Computed values

Crystal & Symmetry & Functional & Result \\
\hline
Ra2CaPtO6 & Fm-3m & r²SCAN & net magnetic moment 0.2 μB per atom \\
Y3Rh8In & R3m & r²SCAN & reflectance (450 nm) 58 %; reflectance (550 nm) 67 %; reflectance (633 nm) 70 %; reflectance (650 nm) 70 % \\
Hf2TiRh9 & P4/mmm & r²SCAN & absorption of a small sphere in water (400 to 700 nm) 10 μm²/μm³; absorption of a small sphere in water (700 to 1350 nm) 3.4 μm²/μm³ \\
KLaPuBr6 & P-31c & r2SCAN+rVV10 & formation energy -2.0 eV per atom \\
Ta6NiRu & Pm-3 & r²SCAN & mean Bader basin volume (Ta) 16.0 Å³; mean Bader basin volume (Ni) 16.1 Å³; mean Bader basin volume (Ru) 20.6 Å³ \\
SmPdAs & P63mc & r²SCAN & plasma frequency 1.59 eV; rms Fermi velocity 2.86 ×10⁵ m/s; resistivity times mean free path 74.4 ×10⁻¹⁶ Ω m²; lowest plasma frequency 1.10 eV; highest plasma frequency 1.78 eV; resistivity times mean free path along best axis 62.0 ×10⁻¹⁶ Ω m² \\
C16H15CdClN2O2S & P-1 & r2SCAN+rVV10 & mean electron effective mass 8.60 electron masses \\
LiBiZnO4 & Imma & r²SCAN & electron mass (along b) 0.40 m_e; electron mass (along c) 0.42 m_e; electron mass (along a) 0.47 m_e \\